DFT results

Compound & System & Method & Remark & Shortest bond length Ta-N [Å] & Longest bond length Ta-N [Å] & Bond length Ta-C (to the adsorbate) [Å] \\
\hline
clean cubic TaN(100) in a distorted geometry & surface Ta atom (bonded to 5 N, and to C of the adsorbate; 0.6 Å below the adsorbate-free surface's top heavy atom; one of 2 alike) beside intact adsorbed thiophene, coverage 0.65 per nm² & r²SCAN+rVV10 & the thin slab distorts; the surface is metastable, as it has a lower form & 2.18 & 2.30 & 2.31 \\